DFT results

Formula  Space group  Method  Volume [Å³/atom]
GaZn  P4/mmm  DFT (PBE)  17.5